DFT results

monoclinic HfO2 in P21/c, #14, C_O–Sn_Hf pair, charge +1, spin 1/2, on the O site with 3 Hf at a mean 2.08 Å, about C1 symmetry, nucleus: O with 4 Hf at 2.11 to 2.25 Å, 2.7 Å from the atom with the most spin / HSE06 (remark: this charge is never the stable one) / ¹⁷O isotropic hyperfine coupling constant: -9.63 MHz / ¹⁷O anisotropic hfi parameter (A∥ − a)/2: -2.92 MHz / eQV_zz/h at the ¹⁷O nucleus: -0.79 MHz / quadrupole asymmetry parameter: 0.55 / net spin within the atom's Voronoi cell: 0.020 electrons / Ns↑ − Ns↓ in the atom's PAW sphere: 0.001 electrons